{"formula": "Zr3In", "sg": "P63/mmc", "case": "on the lattice of Ti3In", "xc": "MS1", "DOS within ~0.2 eV of E_F [states/eV per atom]": 0.796}
{"formula": "Au3 Ge1", "sg": "I4/mmm, tetragonal", "xc": "DFT (LDA)", "DOS within ~0.2 eV of E_F [states/eV per atom]": 0.264, "average Fermi velocity [10⁵ m/s]": 8.723, "energy difference ΔE with respect to the Pmmn phase [meV/atom]": 9.77}